{"formula": "2H-aluminum nitride", "case": "O interstitial (Oᵢ), total spin moment of 1 μB in the -1 charge state and 0 μB in the -2 charge state, with a metastable structure in the -2 charge state", "xc": "DD-r2SCAN", "remark": "one charge is never the lowest (negative U)", "(−/2−) charge transition level above the VBM [eV]": 3.59, "(−/2−) charge transition level below the CBM [eV]": 3.06}
{"formula": "H-terminated Ge(111)", "case": "reaction SiH3CH3(g) + H* → SiH2CH3* + H2(g) (exchange with a surface group; the two bonds swap partners) at a surface Ge atom, cell cross-section 1.25 nm² parallel to the surface", "xc": "ωB97M-V//r2SCAN+rVV10 with a CCSD(T) cluster correction", "remark": "not checked against measurements", "E_ads of the unreacted molecule (negative = bound) [eV]": -0.23, "reaction energy from separated reactants to separated products [eV]": -0.36, "E_rxn with the gaseous product still adsorbed, relative to the separated reactants [eV]": -0.41, "product desorption energy [eV]": 0.04}
{"formula": "amorphous Ga2O3", "case": "Ga atom (with a share of the trapped electrons; neighbours O at 1.81, 1.92 and 1.95 Å; nearest metal Ga at 2.45 Å; 4.79 Å from the defect) at interstitial H (charge -1; as a hydroxyl; nearest metals Ga at 2.4 Å, Ga at 2.5 Å, Ga at 2.7 Å, Ga at 2.9 Å and Ga at 3.2 Å)", "xc": "r2SCAN", "remark": "not checked against measurements; a learned potential made the glass; metals trap two of the electrons; includes a lasting rearrangement of the glass; without the cell's charged background, about 0.2 eV higher per unit of positive charge; with the core hole its sign may differ", "initial-state Ga 1s core-level binding energy shift relative to the Ga average in the defect-free film [eV]": -0.53, "Ga 1s binding energy shift in the initial-state approximation, relative to the same atom without the defect [eV]": 0.06}
{"formula": "HfO2", "sg": "P42/nmc", "case": "vanadium (V, which isn't a vacancy) on Hf's site", "xc": "HSE06", "remark": "this charge state isn't settled", "nearest-neighbor V-O distance (charge state +1) [Å]": 1.73, "V off-site displacement, q = +1 [Å]": 0.00, "nearest-neighbor V-O distance (charge state 0) [Å]": 1.82, "V off-site displacement, q = 0 [Å]": 0.04, "nearest-neighbor V-O distance (charge state -1) [Å]": 1.98, "V off-site displacement, q = -1 [Å]": 0.02}